Computed values

In4Ga2P3As3 [P3m1], P = 2 GPa
functional: HSE06
volume strain εV: -2.765 %

CaZrN2 [R-3m], P = 3 GPa
functional: r2SCAN
volume strain εV: -1.646 %

RuCo2Ag [P3m1], P = 9 GPa
functional: r2SCAN
volume strain εV: -4.237 %

Sn2SiS2Se4 [P3m1], P = 3 GPa
functional: HSE06+D3
volume strain εV: -9.089 %

ZrPd2Au [I4/mmm], P = 10 GPa
functional: r2SCAN
volume strain εV: -4.835 %

zinc silicon nitride (ZnSiN2) [R3m], P = 10 GPa
functional: r2SCAN
volume strain εV: -4.645 %

dimagnesium silicate (Mg2SiO4) [I-42d], P = 1.5 GPa
functional: r2SCAN
volume strain εV: -2.370 %

Sr2NbO4 [I4/mmm], at 20 GPa
functional: r2SCAN
volume strain εV: -10.46 %

Nb2Mo3 [R-3m], P = 6 GPa
functional: r2SCAN
volume strain εV: -2.461 %

Ga2AsSb [P3m1], P = 2 GPa
functional: r2SCAN
volume strain εV: -3.116 %

Al5P2As2Sb [R3m], P = 6 GPa
functional: r2SCAN
volume strain εV: -6.675 %

aluminum(III) oxide (Al2O3) [P63/mmc], P = 4 GPa
functional: r2SCAN
volume strain εV: -1.622 %

ZnNbF6 [P312], P = 20 GPa
functional: r2SCAN
volume strain εV: -18.35 %

Al3NPAs [P3m1], P = 16 GPa
functional: r2SCAN
volume strain εV: -11.81 %

Sr3SSe2 [P-3m1], P = 1 GPa
functional: r2SCAN
volume strain εV: -2.015 %

ScInW2O8 [P-3m1], P = 6 GPa
functional: r2SCAN
volume strain εV: -10.96 %